Calculated properties

compound  system  theory  remark  Al 2p3/2 core ionization energy (relative to the vacuum level of the surface with no adsorbate, calibrated using one experimental peak) [eV]
β-Si3N4(0001) with 6.0 OH and 6.0 NH per nm²  Al atom (bonded to 3 C, and to O of the surface) of intact adsorbed AlMe3, coverage 0.67 per nm²  r2SCAN ΔSCF on r2SCAN+rVV10 geometries  its lab check passed, but had no case like this; the surface is metastable, as it has a lower form; its calibration, in a metal, may not carry over  77.89